Computed values

Compound  Space group  Theory  Result
LaPd5P2  Immm  r2SCAN  Bader volume averaged over La sites 20.8 Å^3; Bader volume averaged over Pd sites 17.0 Å^3; Bader volume averaged over P sites 14.7 Å^3
Sr2ZnAs  Amm2  r2SCAN+rVV10  Bader volume averaged over Sr sites 21.6 Å^3; Bader volume averaged over Zn sites 32.7 Å^3; Bader volume averaged over As sites 38.8 Å^3
Ni3Ga2S2  R-3m  r2SCAN  Bader volume averaged over Ni sites 11.5 Å^3; Bader volume averaged over Ga sites 14.4 Å^3; Bader volume averaged over S sites 17.9 Å^3
PSe  C2/m  r2SCAN+rVV10  Bader volume averaged over P sites 23.2 Å^3; Bader volume averaged over Se sites 30.2 Å^3